Task: estimate the HSE06 result for Sb_Te in a sheet of molybdenum ditelluride (7.14% Sb).
Answer: computed HOMO-LUMO energy gap ΔE_HL 0.000 eV

Q: What does PBEsol give for Si_Sb (next to 3 Al and 1 In) in monoclinic AlIn4P3Sb2 (No. 8) (1 in 6)?
A: The computed HOMO-LUMO energy gap ΔE_HL is 0.000 eV.

Q: What does r2SCAN+rVV10 give for In3As2Sb (P3m1)?
A: The computed HOMO-LUMO energy gap ΔE_HL is 0.000 eV.

Q: What does LDA give for Zn substituting for Ag (site 3 of 5) in Ag8SnSe6 (Pmn21) (1 in 16)?
A: The computed HOMO-LUMO energy gap ΔE_HL is 0.000 eV.

Task: estimate the SCAN result for Si_As (site 2 of 4) in rhombohedral AlIn3As4 (No. 160) (25% Si).
Answer: computed HOMO-LUMO energy gap ΔE_HL 0.000 eV

Task: estimate the optB88-vdW result for V_Si^0 (site 1 of 2) in R8 silicon (under -1% of biaxial strain in the (0001) plane, 32-atom cell).
Answer: computed HOMO-LUMO energy gap ΔE_HL 0.000 eV

Task: estimate the HSE06 result for a neutral Sb-on-In antisite in InGaSb2 (P3m1) (36-atom cell).
Answer: computed HOMO-LUMO energy gap ΔE_HL 0.000 eV, total magnetization of the cell 0.015 μ_B and largest single-site spin moment (m_max) 0.002 μ_B

Q: What does r2SCAN give for ZrTiS2Se2 (P3m1) (under -3% of biaxial strain in the (0001) plane)?
A: The computed HOMO-LUMO energy gap ΔE_HL is 0.000 eV.